First-principles data

[rev-vdW-DF2] C10H4Cl5NO2S [#2] (remark: doubtful): electron effective mass = 5.52 m_0
[SCAN] MgZn3S3Te [P3m1]: electron effective mass = 0.20 m_0
[r²SCAN+rVV10] C10H14O4Pt [#2], at 1.5 GPa: electron effective mass = 2.20 m_0
[GGA-PBEsol] Bi2Ca4O [#139], biaxial ε_∥ = +4.5%, (100) plane: electron effective mass = 0.22 m_0